Simulation summary

When monoclinic Ta3WB4 in Cm, No. 8 (Cm order) is calculated with MACE-MPA-0 (machine-learned potential), the V/N is 11.1 Å3/atom.